Relaxed structures from a DFT study of these cases:
- C on Ga's site with added H near the interface of Si3N4 on the polar faces of GaN
- C on Ga's site near the interface of Si3N4 on the polar faces of GaN

They can include metastable forms and reference structures, such as a clean host or a free molecule. Learned potentials proposed many of the starting structures, and made any amorphous part.

A periodic cell (CGa74H22N146Si50, charge +3, net moment 1 μB), relaxed in HSE06:
293
Lattice="11.4786 0 0 -0.4415 11.4701 0 -0.2932 -0.2245 23.9293" pbc="T T T"
H 7.152 10.298 0.019
N 10.149 1.238 0.436
N 0.022 6.627 0.535
N 9.175 4.406 0.683
N 6.979 1.969 0.838
N 3.832 2.716 0.838
N 0.753 3.568 0.834
N 6.12 4.982 0.764
N 2.161 8.855 0.82
N 10.524 9.633 0.766
N 4.295 11.091 0.78
N 1.677 0.441 0.897
N 3.047 5.774 0.908
N 8.285 7.352 0.92
N 5.25 8.077 0.898
N 7.387 10.399 0.998
Ga 8.727 2.506 1.219
Ga 9.201 10.972 1.248
Ga 0.384 1.691 1.333
Ga 1.769 7.029 1.341
Ga 10.116 7.828 1.3
Ga 0.832 10.175 1.341
Ga 6.511 0.274 1.441
Ga 3.381 0.907 1.435
Ga 5.675 3.181 1.399
Ga 10.94 4.878 1.393
Ga 7.832 5.555 1.444
Ga 4.75 6.26 1.404
Ga 2.572 4.075 1.451
Ga 6.984 8.611 1.543
Ga 3.907 9.34 1.478
N 0.334 1.748 3.345
N 8.776 2.511 3.265
N 10.951 4.836 3.33
N 10.085 7.832 3.285
N 0.807 10.114 3.341
N 9.191 10.934 3.257
N 6.517 0.194 3.411
N 3.471 0.946 3.409
N 5.636 3.26 3.379
N 2.561 3.994 3.41
N 7.861 5.543 3.38
N 4.809 6.315 3.391
N 1.68 7.087 3.351
N 3.897 9.364 3.412
N 6.986 8.607 3.463
Ga 1.674 0.45 3.901
Ga 10.056 1.232 3.915
Ga 6.995 1.997 3.934
Ga 3.018 5.801 3.948
Ga 10.508 9.64 3.853
Ga 3.889 2.73 4.022
Ga 0.79 3.529 3.955
Ga 9.198 4.265 3.962
Ga 6.089 5.024 4.011
Ga -0.063 6.6 3.975
Ga 8.33 7.325 3.979
Ga 5.21 8.079 4.043
Ga 2.116 8.854 3.982
Ga 7.433 10.421 3.964
Ga 4.332 11.153 4.048
N 10.509 9.638 5.829
N 1.657 0.453 5.949
N 10.048 1.196 5.927
N 6.996 1.978 5.933
N 0.789 3.53 5.938
N 9.207 4.262 5.936
N 3.009 5.8 5.938
N 3.881 2.724 5.996
N 6.106 5.023 5.969
N -0.08 6.594 5.96
N 8.328 7.341 5.959
N 5.202 8.094 5.994
N 2.108 8.877 5.967
N 7.443 10.401 5.955
N 4.332 11.152 6.014
Ga 0.318 1.747 6.423
Ga 7.874 5.539 6.548
Ga 10.087 7.889 6.457
Ga 0.768 10.138 6.451
Ga 9.21 10.875 6.463
Ga 6.555 0.204 6.589
Ga 3.429 0.943 6.607
Ga 8.742 2.483 6.567
Ga 5.661 3.231 6.585
Ga 2.57 4.024 6.58
Ga 10.959 4.802 6.571
Ga 4.773 6.29 6.583
Ga 1.711 7.077 6.565
Ga 6.974 8.617 6.551
Ga 3.874 9.368 6.606
H 1.446 1.806 8.235
N 0.466 1.805 8.549
N 8.846 2.405 8.534
N 5.676 3.202 8.548
N 10.974 4.889 8.533
N 7.921 5.586 8.494
N 4.792 6.28 8.537
N 1.723 7.077 8.516
N 10.189 8.289 8.536
N 6.968 8.626 8.504
N 6.607 0.154 8.565
N 3.338 0.884 8.596
N 2.572 4.005 8.554
N 3.809 9.358 8.557
N 0.403 10.016 8.623
N 9.526 10.626 8.577
C 10.53 9.638 8.655
Ga 9.222 4.287 9.126
Ga -0.036 6.697 9.135
Ga 8.309 7.405 9.109
Ga 5.193 8.074 9.143
Ga 10.146 1.108 9.203
Ga 7.021 1.954 9.196
Ga 3.885 2.721 9.233
Ga 6.135 5.01 9.156
Ga 3.034 5.787 9.203
Ga 7.476 10.327 9.226
Ga 4.327 11.119 9.188
Ga 0.826 3.662 9.291
Ga 2.079 8.796 9.261
Ga 1.658 0.23 9.415
N 9.215 4.338 11.037
N -0.062 6.672 11.035
N 8.373 7.396 11.001
N 10.096 1.202 11.109
N 7.016 1.963 11.149
N 6.153 4.985 11.098
N 3.007 5.812 11.141
N 5.252 8.052 11.069
N 4.297 11.091 11.114
N 3.899 2.747 11.172
N 0.828 3.548 11.242
N 2.123 8.862 11.194
N 7.477 10.403 11.169
N 1.7 0.377 11.302
Ga 6.491 0.166 11.734
Ga 8.794 2.564 11.691
Ga 10.959 4.894 11.668
Ga 7.883 5.624 11.708
Ga 4.81 6.251 11.719
Ga 10.091 7.889 11.741
Ga 7.006 8.587 11.715
Ga 5.679 3.215 11.787
Ga 1.684 7.061 11.839
Ga 3.941 9.28 11.769
Ga 3.504 0.956 11.879
Ga 0.363 1.722 11.864
Ga 2.623 4.061 11.949
N 10.559 9.77 11.892
Ga 9.102 11.046 12.043
Ga 0.987 10.101 12.214
H 3.641 1.072 13.447
H 0.224 1.517 13.393
N 8.982 2.95 13.533
N 6.132 0.054 13.563
N 10.823 5.209 13.583
N 8.115 5.778 13.61
N 5.037 6.094 13.601
N 10.002 7.799 13.628
N 6.995 8.268 13.583
N 1.409 7.157 13.742
N 4.077 8.674 13.741
N 2.96 4.293 13.805
N 5.587 3.135 13.867
N 9.041 0.021 13.979
H 0.007 4.538 14.013
N 1.643 9.828 14.035
H 6.555 3.395 14.086
Si 9.18 4.574 14.075
H 4.28 9.602 14.141
Si 8.401 7.416 14.168
Si 5.509 7.602 14.206
Si -0.197 6.838 14.29
Si 4.563 4.65 14.376
H 0.479 2.653 14.488
Si 2.418 8.329 14.524
H 9.341 11.001 14.54
Si 5.64 1.366 14.631
Si 8.86 1.754 14.745
Si 6.97 11.209 14.658
N 0.569 3.42 15.151
N 7.285 1.405 15.314
Si 2.192 3.923 15.287
Si 0.928 10.608 15.309
N 1.54 0.817 15.521
N 9.221 4.318 15.732
N 10.697 10.65 15.689
N 3.391 2.753 15.843
N 4.68 0.481 15.91
N 10.133 1.848 15.913
N 5.707 7.657 15.907
N 8.476 7.862 15.858
N 6.598 10.183 15.933
N -0.382 6.79 16.02
N 4.713 4.843 16.097
Si 10.639 3.471 16.184
N 2.824 8.035 16.191
Si -0.079 0.808 16.306
Si 3.042 1.195 16.291
H 9.019 5.083 16.361
N 1.959 5.267 16.406
Si 7.048 8.597 16.453
Si 9.811 7.584 16.912
Si 4.398 7.931 16.922
N 1.302 10.028 16.927
Si 5.283 10.874 16.94
Si 4.546 3.352 17
H 6.439 2.075 17.099
Si 3.452 5.405 17.218
Si 0.503 5.755 17.171
Si -0.356 10.198 17.32
N 4.257 9.582 17.528
N 11.08 4.223 17.621
Si 2.527 9.164 17.628
N 5.694 2.363 17.735
H 6.818 6.051 17.847
N 2.603 1.367 17.928
N 10.303 8.915 17.945
N -0.133 0.318 18.014
N 9.407 6.429 18.093
N 4.081 6.703 18.114
N 6.849 0.125 18.184
N 3.503 4.011 18.207
N 7.088 8.774 18.159
H 2.071 0.618 18.345
N 0.611 6.756 18.593
H 8.725 2.156 18.733
Si 7.935 5.994 18.806
Si 2.685 2.735 18.948
Si 7.373 10.367 18.889
N 9.661 2.214 19.12
Si 10.069 3.895 19.063
Si 5.902 1.28 19.169
N 2.125 8.845 19.349
Si 10.368 0.689 19.425
N 8.365 4.431 19.35
Si 10.574 6.517 19.382
N 8.984 10.677 19.501
Si 10.111 9.3 19.649
Si 6.507 8.126 19.726
Si 4.286 6.279 19.838
Si 1.612 7.267 19.947
N 4.986 -0.073 19.964
N 1.316 3.033 19.975
N 3.836 2.287 20.117
N 10.944 4.983 20.083
N 5.433 4.904 20.191
N 2.572 5.862 20.275
N 7.502 6.861 20.254
N 9.9 7.775 20.324
N 4.901 7.928 20.28
N 6.647 9.753 20.325
N 6.41 2.479 20.379
Si 7.114 4.05 20.442
N 2.146 0.32 20.504
Si 1.141 4.661 20.615
N -0.02 9.89 20.593
Si 1.724 10.064 20.584
Si 3.779 0.728 20.803
Si 4.905 3.361 20.765
Si 4.789 9.735 20.808
N 10.997 0.938 21.139
Si 1.138 1.601 21.052
H -0.377 10.705 21.105
Si 8.693 7.376 21.471
H 0.155 8.225 21.502
N 0.7 7.365 21.554
N 3.144 9.886 21.679
Si 7.27 10.091 21.92
N 8.373 0.282 22.143
N 7.36 4.307 22.182
N 0.782 4.83 22.326
N 8.207 8.742 22.337
H 7.558 0.842 22.409
N 4.514 3.634 22.42
N 9.544 6.027 22.365
N 5.538 10.147 22.412
N 4.073 0.938 22.481
Si 9.806 1.265 22.48
N 1.672 2.296 22.545
N 10.118 3.037 22.524
H 5.48 6.127 22.575
Si -0.169 6.231 22.626
Si 8.966 4.4 22.829
Si 5.78 4.726 22.932
Si 3.424 2.406 23.039
Si 0.376 3.353 23.033
Si 4.055 10.828 22.95
H 1.936 8.622 23.729
H 10.154 9.382 23.675
H 7.929 7.285 23.84
H 4.997 7.906 23.809

A periodic cell (CGa74H22N146Si50, charge +3, net moment 1 μB), relaxed in HSE06:
293
Lattice="11.4786 0 0 -0.4415 11.4701 0 -0.2932 -0.2245 23.9293" pbc="T T T"
H 7.167 10.296 0.022
N 10.15 1.234 0.439
N 0.02 6.62 0.538
N 9.175 4.399 0.684
N 6.983 1.964 0.84
N 3.833 2.71 0.839
N 0.754 3.56 0.832
N 6.121 4.977 0.763
N 2.158 8.849 0.825
N 10.522 9.632 0.768
N 4.296 11.086 0.78
N 1.678 0.436 0.88
N 3.046 5.767 0.928
N 8.28 7.347 0.918
N 5.249 8.073 0.896
N 7.391 10.396 1.002
Ga 8.732 2.497 1.227
Ga 0.387 1.682 1.337
Ga 1.765 7.024 1.341
Ga 10.111 7.826 1.29
Ga 0.83 10.177 1.341
Ga 9.203 10.974 1.261
Ga 6.512 0.268 1.442
Ga 3.377 0.9 1.437
Ga 5.677 3.174 1.398
Ga 10.94 4.864 1.393
Ga 7.834 5.549 1.443
Ga 4.754 6.255 1.401
Ga 2.569 4.061 1.453
Ga 6.982 8.609 1.544
Ga 3.908 9.337 1.475
N 0.34 1.738 3.338
N 8.785 2.497 3.273
N 10.952 4.816 3.33
N 10.076 7.832 3.277
N 0.805 10.116 3.341
N 9.194 10.937 3.268
N 6.517 0.187 3.41
N 3.469 0.937 3.408
N 5.641 3.254 3.377
N 2.558 3.978 3.41
N 7.864 5.537 3.38
N 4.813 6.31 3.39
N 1.674 7.079 3.363
N 3.896 9.358 3.411
N 6.981 8.605 3.464
Ga 1.672 0.452 3.928
Ga 7.001 1.989 3.936
Ga 3.025 5.781 3.921
Ga -0.086 6.586 3.943
Ga 10.506 9.639 3.853
Ga 10.076 1.231 3.953
Ga 3.894 2.72 4.019
Ga 0.79 3.502 3.978
Ga 9.196 4.253 3.964
Ga 6.092 5.016 4.01
Ga 8.322 7.322 3.976
Ga 5.208 8.075 4.045
Ga 2.112 8.859 3.965
Ga 7.436 10.42 3.969
Ga 4.333 11.15 4.047
N 10.508 9.633 5.828
N 7.002 1.97 5.932
N 9.203 4.254 5.936
N 3.01 5.783 5.925
N -0.122 6.574 5.937
N 1.672 0.442 5.958
N 10.088 1.201 5.957
N 3.892 2.72 5.987
N 0.795 3.507 5.954
N 6.106 5.02 5.968
N 8.316 7.339 5.956
N 5.192 8.091 6.001
N 2.097 8.857 5.963
N 7.449 10.397 5.959
N 4.336 11.143 6.012
Ga 1.662 7.035 6.394
Ga 7.876 5.535 6.546
Ga 10.069 7.893 6.451
Ga 0.765 10.137 6.453
Ga 9.218 10.885 6.471
Ga 6.56 0.199 6.592
Ga 3.437 0.945 6.612
Ga 0.371 1.73 6.597
Ga 8.752 2.469 6.575
Ga 5.669 3.224 6.582
Ga 2.572 4.002 6.58
Ga 10.957 4.772 6.564
Ga 4.774 6.281 6.58
Ga 6.967 8.617 6.554
Ga 3.865 9.372 6.6
H 2.674 7.566 8.146
N 8.809 2.431 8.54
N 5.68 3.212 8.542
N 2.583 3.985 8.549
N 11.014 4.9 8.524
N 7.928 5.592 8.491
N 4.782 6.275 8.542
N 1.828 7.101 8.497
N 10.21 8.268 8.527
N 6.953 8.623 8.509
N 6.611 0.146 8.567
N 3.397 0.891 8.581
N 0.383 1.753 8.58
N 3.753 9.338 8.567
N 0.395 10.035 8.619
N 9.515 10.597 8.582
C 10.527 9.64 8.652
Ga 9.233 4.291 9.119
Ga -0.059 6.708 9.113
Ga 8.301 7.404 9.11
Ga 10.151 1.163 9.216
Ga 7.015 1.957 9.196
Ga 3.901 2.704 9.217
Ga 0.837 3.547 9.244
Ga 6.149 5.007 9.154
Ga 5.18 8.073 9.159
Ga 7.489 10.325 9.227
Ga 4.33 11.115 9.186
Ga 1.623 0.462 9.303
Ga 3.077 5.689 9.261
Ga 1.977 8.989 9.358
N 9.226 4.344 11.031
N -0.034 6.686 11.004
N 8.382 7.402 11
N 10.069 1.203 11.132
N 6.16 4.989 11.097
N 5.249 8.051 11.079
N 4.3 11.084 11.111
N 1.699 0.396 11.243
N 7.009 1.966 11.15
N 3.904 2.75 11.162
N 0.835 3.537 11.223
N 3.013 5.805 11.166
N 2.118 8.877 11.239
N 7.472 10.401 11.172
Ga 10.98 4.888 11.641
Ga 6.49 0.169 11.734
Ga 8.789 2.568 11.693
Ga 7.894 5.626 11.705
Ga 4.822 6.249 11.732
Ga 10.103 7.899 11.735
Ga 7.009 8.59 11.717
Ga 5.677 3.215 11.786
Ga 1.694 7.063 11.85
Ga 3.951 9.29 11.789
Ga 3.489 0.955 11.853
Ga 0.356 1.714 11.852
N 10.559 9.782 11.894
Ga 2.617 4.039 11.955
Ga 9.092 11.053 12.047
Ga 0.98 10.149 12.212
H 3.625 1.063 13.425
H 0.242 1.505 13.386
N 8.976 2.955 13.535
N 6.129 0.055 13.565
N 10.832 5.212 13.563
N 8.12 5.782 13.605
N 5.039 6.094 13.61
N 10.008 7.798 13.62
N 6.996 8.267 13.584
N 1.413 7.161 13.744
N 4.08 8.68 13.749
N 2.961 4.291 13.806
N 5.585 3.136 13.868
N 9.037 0.022 13.986
H 0.015 4.54 13.994
N 1.64 9.84 14.036
H 6.554 3.394 14.085
Si 9.188 4.578 14.067
Si 8.406 7.417 14.164
Si 5.512 7.603 14.212
H 4.286 9.606 14.153
Si -0.193 6.837 14.287
Si 4.564 4.648 14.379
H 0.479 2.653 14.483
Si 2.416 8.34 14.526
H 9.337 11.001 14.547
Si 5.638 1.367 14.631
Si 8.857 1.756 14.745
Si 6.966 11.212 14.661
N 0.569 3.422 15.145
N 7.281 1.408 15.316
Si 2.191 3.921 15.287
Si 0.925 10.613 15.313
N 1.535 0.821 15.526
N 9.232 4.331 15.726
N 10.695 10.653 15.694
N 3.391 2.752 15.844
N 4.677 0.48 15.911
N 10.13 1.853 15.915
N 5.708 7.657 15.911
N 8.48 7.866 15.854
N 6.596 10.183 15.934
N -0.381 6.79 16.017
N 4.714 4.841 16.1
Si 10.641 3.475 16.18
N 2.823 8.039 16.192
Si -0.084 0.811 16.31
Si 3.04 1.195 16.293
H 9.033 5.097 16.355
N 1.96 5.266 16.406
Si 7.051 8.598 16.454
Si 9.813 7.586 16.911
Si 4.397 7.932 16.924
N 1.301 10.031 16.93
Si 5.282 10.874 16.942
Si 4.546 3.35 17.002
H 6.438 2.073 17.099
Si 3.452 5.403 17.218
Si 0.504 5.754 17.17
Si -0.357 10.201 17.324
N 4.257 9.582 17.532
N 11.081 4.222 17.619
Si 2.527 9.166 17.63
N 5.694 2.36 17.736
H 6.819 6.051 17.846
N 2.601 1.367 17.931
N 10.305 8.914 17.946
N -0.134 0.319 18.017
N 9.408 6.429 18.09
N 4.079 6.702 18.114
N 6.85 0.124 18.185
N 3.502 4.01 18.209
N 7.092 8.773 18.16
H 2.06 0.623 18.343
N 0.611 6.755 18.592
H 8.727 2.154 18.73
Si 7.937 5.993 18.803
Si 7.374 10.366 18.891
Si 2.685 2.733 18.95
N 9.66 2.213 19.123
Si 10.07 3.893 19.062
Si 5.903 1.278 19.17
N 8.365 4.43 19.348
N 2.124 8.843 19.349
Si 10.368 0.688 19.428
Si 10.575 6.515 19.381
N 8.985 10.675 19.503
Si 6.508 8.124 19.726
Si 10.111 9.297 19.651
Si 4.286 6.277 19.838
Si 1.612 7.264 19.947
N 4.987 -0.076 19.964
N 1.315 3.031 19.976
N 3.835 2.285 20.119
N 10.944 4.982 20.082
N 5.434 4.902 20.191
N 2.572 5.86 20.276
N 7.503 6.859 20.253
N 9.9 7.772 20.324
N 4.902 7.925 20.28
N 6.647 9.751 20.325
N 6.41 2.478 20.379
Si 7.115 4.048 20.44
N 2.147 0.317 20.505
Si 1.141 4.659 20.615
N -0.02 9.888 20.596
Si 1.725 10.062 20.586
Si 3.78 0.726 20.803
Si 4.906 3.359 20.765
Si 4.79 9.733 20.808
N 10.997 0.936 21.141
Si 1.139 1.598 21.052
H -0.376 10.704 21.105
Si 8.693 7.372 21.471
H 0.155 8.222 21.503
N 0.7 7.362 21.555
N 3.145 9.882 21.68
Si 7.271 10.088 21.92
N 8.374 0.278 22.146
N 7.361 4.304 22.181
N 0.783 4.827 22.327
N 8.207 8.738 22.337
H 7.559 0.837 22.417
N 4.514 3.631 22.421
N 9.544 6.023 22.366
N 5.539 10.143 22.413
N 4.076 0.935 22.481
Si 9.806 1.26 22.484
N 1.675 2.294 22.544
N 10.119 3.033 22.525
H 5.483 6.124 22.576
Si -0.17 6.226 22.626
Si 8.967 4.395 22.83
Si 5.782 4.722 22.932
Si 3.425 2.402 23.039
Si 0.378 3.348 23.031
Si 4.056 10.824 22.95
H 1.931 8.617 23.733
H 10.151 9.389 23.677
H 7.92 7.279 23.837
H 4.997 7.903 23.806

A periodic cell (Ga75H22N146Si50, net moment 1 μB), relaxed in r2SCAN:
293
Lattice="11.4786 0 0 -0.4415 11.4701 0 -0.2932 -0.2245 23.9293" pbc="T T T"
H 7.244 10.333 0.016
N 10.159 1.237 0.431
N 0.01 6.642 0.496
N 9.186 4.409 0.668
N 6.153 4.976 0.726
N 1.685 0.456 0.83
N 6.991 1.978 0.782
N 3.848 2.71 0.806
N 0.74 3.567 0.807
N 5.277 8.129 0.83
N 2.176 8.912 0.773
N 10.538 9.649 0.777
N 4.305 11.106 0.773
N 8.294 7.368 0.915
N 7.418 10.425 1.006
N 3.051 5.8 1.177
Ga 8.737 2.503 1.253
Ga 4.871 6.313 1.312
Ga 1.698 7.133 1.272
Ga 10.118 7.859 1.347
Ga 9.232 10.989 1.321
Ga 0.384 1.678 1.363
Ga 5.696 3.178 1.408
Ga 2.54 3.977 1.408
Ga 10.942 4.886 1.414
Ga 0.831 10.214 1.388
Ga 6.53 0.292 1.452
Ga 3.374 0.901 1.457
Ga 7.865 5.568 1.456
Ga 3.92 9.362 1.487
Ga 7.009 8.642 1.559
Ga 3.038 5.847 3.222
N 0.354 1.761 3.338
N 8.793 2.519 3.267
N 10.974 4.847 3.334
N 4.888 6.358 3.316
N 1.643 7.162 3.286
N 10.1 7.862 3.307
N 9.221 10.953 3.296
N 6.531 0.214 3.401
N 3.475 0.965 3.404
N 5.648 3.279 3.363
N 2.561 3.982 3.374
N 7.88 5.56 3.374
N 3.908 9.374 3.402
N 0.815 10.146 3.358
N 7.002 8.634 3.459
Ga 1.68 0.471 3.997
Ga 10.089 1.251 3.997
Ga 7.013 2.012 3.969
Ga 3.904 2.75 4.042
Ga 0.799 3.526 4.015
Ga 9.214 4.278 3.987
Ga 6.109 5.042 4.022
Ga -0.059 6.616 4.017
Ga 8.349 7.35 4.019
Ga 2.12 8.888 4.028
Ga 10.529 9.662 3.981
Ga 7.46 10.447 4.013
Ga 5.233 8.106 4.063
Ga 4.345 11.173 4.06
H 3.007 5.73 5.189
N 7.004 2 5.938
N 9.221 4.284 5.938
N 10.532 9.657 5.941
N 1.69 0.469 5.968
N 10.092 1.233 5.96
N 3.901 2.751 5.991
N 0.814 3.518 5.969
N 6.115 5.044 5.963
N -0.061 6.592 5.964
N 8.341 7.353 5.959
N 5.226 8.101 5.994
N 2.132 8.883 5.974
N 7.454 10.425 5.963
N 4.344 11.164 6.002
N 3.021 5.799 6.199
Ga 6.561 0.219 6.61
Ga 3.449 0.965 6.636
Ga 0.373 1.734 6.639
Ga 8.764 2.502 6.596
Ga 5.675 3.254 6.61
Ga 10.982 4.798 6.608
Ga 7.893 5.561 6.573
Ga 10.099 7.889 6.608
Ga 7.009 8.639 6.586
Ga 3.896 9.379 6.627
Ga 0.807 10.167 6.634
Ga 9.217 10.921 6.618
Ga 2.561 3.962 6.688
Ga 4.842 6.323 6.662
Ga 1.672 7.133 6.653
N 8.76 2.505 8.548
N 7.882 5.572 8.51
N 6.997 8.635 8.529
N 6.548 0.202 8.57
N 3.448 0.974 8.591
N 0.39 1.734 8.613
N 5.667 3.246 8.56
N 2.576 4.011 8.62
N 10.997 4.798 8.559
N 4.8 6.299 8.59
N 1.713 7.103 8.577
N 10.11 7.911 8.558
N 3.893 9.362 8.564
N 0.821 10.16 8.607
N 9.217 10.916 8.578
Ga 9.207 4.307 9.14
Ga 8.336 7.362 9.132
Ga 10.086 1.233 9.209
Ga 6.996 1.985 9.201
Ga 6.139 5.021 9.184
Ga 3.015 5.808 9.226
Ga -0.061 6.608 9.165
Ga 5.24 8.098 9.168
Ga 7.448 10.405 9.197
Ga 4.321 11.148 9.189
Ga 1.709 0.453 9.305
Ga 3.907 2.747 9.252
Ga 0.824 3.514 9.279
Ga 2.136 8.875 9.251
Ga 10.548 9.687 9.295
N 8.348 7.382 11.047
N 10.067 1.247 11.149
N 9.2 4.345 11.065
N 6.148 4.989 11.129
N -0.059 6.639 11.08
N 5.25 8.056 11.1
N 4.28 11.099 11.126
N 6.998 1.964 11.169
N 3.905 2.76 11.202
N 3.008 5.807 11.166
N 2.152 8.84 11.202
N 7.436 10.398 11.164
N 1.728 0.438 11.298
N 0.826 3.53 11.27
N 10.561 9.749 11.33
Ga 6.484 0.156 11.72
Ga 8.777 2.568 11.709
Ga 10.96 4.872 11.671
Ga 7.877 5.629 11.729
Ga 4.802 6.257 11.718
Ga 10.095 7.907 11.743
Ga 7.005 8.595 11.717
Ga 5.68 3.223 11.797
Ga 1.678 7.056 11.831
Ga 3.937 9.291 11.773
Ga 3.504 0.97 11.881
Ga 0.349 1.714 11.877
Ga 2.605 4.056 11.939
Ga 9.132 11.003 11.88
Ga 0.931 10.109 12.027
H 0.188 1.521 13.412
N 6.103 -0.032 13.547
H 3.852 1.144 13.478
N 8.944 2.951 13.563
N 10.793 5.2 13.602
N 8.084 5.777 13.646
N 5.014 6.1 13.613
N 10.001 7.822 13.641
N 6.988 8.281 13.605
N 2.955 4.27 13.81
N 1.405 7.122 13.753
N 4.063 8.677 13.761
N 9.022 -0.007 13.946
N 5.583 3.136 13.873
H -0.014 4.535 14.016
N 1.578 9.81 13.972
H 6.553 3.375 14.11
Si 9.148 4.571 14.094
H 4.268 9.614 14.144
Si 8.405 7.419 14.157
Si 5.5 7.606 14.203
Si -0.216 6.836 14.272
Si 4.562 4.644 14.361
H 0.443 2.654 14.452
Si 2.388 8.33 14.492
H 9.321 10.963 14.49
Si 5.563 1.307 14.552
Si 6.955 11.168 14.623
Si 8.822 1.709 14.718
N 0.551 3.389 15.158
N 7.236 1.365 15.273
Si 2.176 3.893 15.271
Si 0.896 10.59 15.258
N 1.517 0.798 15.504
N 10.671 10.632 15.682
N 9.202 4.322 15.761
N 4.646 0.433 15.904
N 10.088 1.828 15.917
N 3.368 2.723 15.851
N 5.698 7.635 15.915
N 8.474 7.855 15.864
N 6.587 10.162 15.929
N -0.382 6.784 16.021
N 4.715 4.819 16.092
Si 10.612 3.45 16.177
N 2.805 8.031 16.181
Si -0.108 0.796 16.278
Si 3.018 1.16 16.279
H 9.053 5.115 16.372
N 1.957 5.243 16.402
Si 7.041 8.579 16.443
Si 9.811 7.58 16.901
Si 4.379 7.916 16.906
N 1.294 10.026 16.903
Si 5.269 10.85 16.915
H 6.414 2.035 17.044
Si 4.541 3.326 16.977
Si 3.453 5.38 17.202
Si 0.504 5.742 17.152
Si -0.36 10.19 17.302
N 4.253 9.563 17.539
N 11.077 4.2 17.616
Si 2.515 9.159 17.603
N 5.698 2.339 17.71
H 6.815 6.034 17.826
N 2.59 1.336 17.927
N 10.311 8.907 17.946
N -0.144 0.308 18.004
N 9.402 6.427 18.089
N 4.068 6.683 18.103
N 6.864 0.105 18.168
N 3.502 3.988 18.199
N 7.092 8.754 18.155
H 2.037 0.599 18.337
H 8.759 2.127 18.616
N 0.61 6.734 18.59
Si 7.929 5.981 18.786
Si 2.667 2.719 18.926
Si 7.377 10.347 18.879
Si 10.066 3.875 19.049
Si 5.924 1.256 19.138
N 9.641 2.194 19.12
N 8.358 4.413 19.322
N 2.111 8.839 19.337
Si 10.362 0.675 19.415
Si 10.57 6.503 19.372
N 8.981 10.66 19.506
Si 10.114 9.286 19.647
Si 6.503 8.114 19.716
Si 4.282 6.266 19.82
N 4.979 -0.079 19.941
Si 1.612 7.256 19.934
N 1.291 3.016 19.952
N 3.798 2.293 20.122
N 10.931 4.967 20.078
N 5.435 4.89 20.158
N 7.496 6.846 20.241
N 2.572 5.848 20.273
N 9.899 7.761 20.319
N 4.897 7.91 20.274
N 6.64 9.743 20.316
N 6.394 2.459 20.355
Si 7.119 4.017 20.415
N 2.143 0.305 20.502
Si 1.131 4.643 20.602
N -0.026 9.875 20.606
Si 1.719 10.051 20.582
Si 4.893 3.357 20.735
Si 3.777 0.728 20.779
Si 4.782 9.725 20.798
Si 1.13 1.585 21.04
N 10.99 0.925 21.126
H -0.384 10.692 21.118
N 0.707 7.357 21.55
Si 8.687 7.36 21.461
H 0.175 8.228 21.513
N 3.138 9.864 21.677
Si 7.261 10.082 21.914
N 8.363 0.273 22.141
N 7.37 4.279 22.151
N 0.787 4.827 22.32
N 9.537 6.01 22.339
N 8.199 8.73 22.319
N 4.513 3.637 22.396
N 5.53 10.134 22.402
H 7.566 0.812 22.503
N 4.087 0.93 22.454
Si 9.806 1.244 22.492
N 1.676 2.296 22.522
N 10.119 3.027 22.499
H 5.501 6.105 22.544
Si -0.18 6.23 22.612
Si 8.969 4.385 22.821
Si 5.807 4.703 22.905
Si 3.433 2.391 23.014
Si 0.367 3.341 23.014
Si 4.055 10.823 22.952
H 5.049 8.027 23.746
H 1.949 8.74 23.682
H 10.178 9.412 23.685
H 7.946 7.306 23.833
